Computed values

| Crystal | Case | Method | Remark | Core-level Ga 2p3/2 binding energy (from the vacuum level of the adsorbate-free surface, calibrated to one measured line) [eV] |
|---|---|---|---|---|
| (010)-oriented β-Ga2O3 with a hydroxylated surface (terminal OH: 5.8 × 10¹⁴ cm⁻², bridging OH: 5.8 × 10¹⁴ cm⁻²) | surface Ga atom (bonded to 5 O, and to O of the adsorbate; 1.8 Å below the adsorbate-free surface's top heavy atom) beside the adsorbed product of the step O-GaEt2* + N2O → O-GaEt(OEt)* + N2 (earlier: GaEt3 binds at O-H and loses Et as C2H6), areal coverage of 0.73 per square nanometer | HSE06 ΔSCF on r2SCAN+rVV10 geometries | its lab check passed, but had no case like this; its calibration, in a metal, may not carry over; the product may have lower forms | 1122.51 |
| clean (10-10)-oriented GaN surface | surface Ga atom (bonded to 3 N, and to O of the adsorbate; 0.1 Å above the adsorbate-free surface's top heavy atom) beside reacted H2O (split into OH (on Ga) and H (on N)), areal coverage of 1.01 per square nanometer | HSE06 ΔSCF on r2SCAN+rVV10 geometries | its lab check passed, but had no case like this; its calibration, in a metal, may not carry over; other products may be lower | 1121.70 |
| clean (110)-oriented GaAs surface | surface Ga atom (bonded to 3 As, and to O of the adsorbate; 0.5 Å below the adsorbate-free surface's top heavy atom; one of 2 alike) beside intact adsorbed O2, areal coverage of 0.74 per square nanometer | PBEsol ΔSCF on r2SCAN+rVV10 geometries | its lab check passed, but had no case like this; its calibration, in a metal, may not carry over; a bond of the surface opens | 1121.91 |